According to r2SCAN, molybdenum diphosphide (Cmc21, orthorhombic) has an average on-site force constant of Mo of 334 N/m and an average on-site force constant of P of 227 N/m. At the r2SCAN level, CaSr5O6 (C2/m, monoclinic) shows an average on-site force constant of Sr of 129 N/m, an average on-site force constant of Ca of 111 N/m and an average on-site force constant of O of 94 N/m. At the r²SCAN+rVV10 level, Ga2MgTe4 (R-3m, rhombohedral) shows an average on-site force constant of Mg of 73 N/m, an average on-site force constant of Ga of 118 N/m and an average on-site force constant of Te of 98 N/m. According to r2SCAN, Cu3Au-type RhMn3 has an average on-site force constant of Mn of 125 N/m and an average on-site force constant of Rh of 142 N/m. According to r2SCAN, W2AgYO8 (C2/m, monoclinic) has an average on-site force constant of Ag of 42 N/m, an average on-site force constant of Y of 193 N/m, an average on-site force constant of W of 796 N/m and an average on-site force constant of O of 256 N/m. At the r²SCAN+U level, Sc2MnTeO8 (Cmmm, orthorhombic) shows an average on-site force constant of Mn of 392 N/m, an average on-site force constant of Sc of 263 N/m, an average on-site force constant of Te of 682 N/m and an average on-site force constant of O of 229 N/m. According to r2SCAN, CdCN2 (R-3m) has an average on-site force constant of Cd of 111 N/m, an average on-site force constant of C of 846 N/m and an average on-site force constant of N of 477 N/m. At the r²SCAN+rVV10 level, Mo2Se3S (P3m1) shows an average on-site force constant of Mo of 368 N/m, an average on-site force constant of Se of 193 N/m and an average on-site force constant of S of 192 N/m. According to r2SCAN, Hf2Ge (I4/mcm, tetragonal) has an average on-site force constant of Hf of 171 N/m and an average on-site force constant of Ge of 175 N/m. At the r²SCAN+rVV10 level, ordered Rb0.5Na0.5PbAs (P3m1, trigonal) shows an average on-site force constant of Rb of 32 N/m, an average on-site force constant of Na of 25 N/m, an average on-site force constant of Pb of 95 N/m and an average on-site force constant of As of 98 N/m. According to r2SCAN, GaY3O6 (Cmc21, orthorhombic) has an average on-site force constant of Y of 239 N/m, an average on-site force constant of Ga of 366 N/m and an average on-site force constant of O of 189 N/m. At the r²SCAN+rVV10 level, PdK2P2 (Cmcm, orthorhombic) shows an average on-site force constant of K of 30 N/m, an average on-site force constant of Pd of 146 N/m and an average on-site force constant of P of 139 N/m. At the r2SCAN level, lanthanum phosphate (Cmcm, orthorhombic) shows an average on-site force constant of La of 194 N/m, an average on-site force constant of P of 1010 N/m and an average on-site force constant of O of 320 N/m. According to r²SCAN+rVV10, Zn(C2NF3)2(AsF6)2 (P21/c) has an average on-site force constant of Zn of 155 N/m, an average on-site force constant of C of 866 N/m, an average on-site force constant of As of 837 N/m, an average on-site force constant of N of 760 N/m and an average on-site force constant of F of 225 N/m. According to r2SCAN, orthorhombic zinc metasilicate pyroxene has an average on-site force constant of Zn of 172 N/m, an average on-site force constant of Si of 733 N/m and an average on-site force constant of O of 331 N/m. At the r2SCAN level, MnFe3Te4 (Cm) shows an average on-site force constant of Mn of 100 N/m, an average on-site force constant of Fe of 98 N/m and an average on-site force constant of Te of 108 N/m.